rev-vdW-DF2 predicts that atomic Cu adsorbed on Al-terminated θ-CuAl2(001) precovered with 5.5 Cu per nm² (1.46 nm² cell) (remark: the surface itself rearranges; an adsorbed state may be short-lived; the layer has a lower arrangement that the search missed) has a shortest adsorbate-to-substrate Cu–Al bond distance of 2.42 Å and a minimum Cu(ads)-Cu(surf) bond distance of 2.44 Å.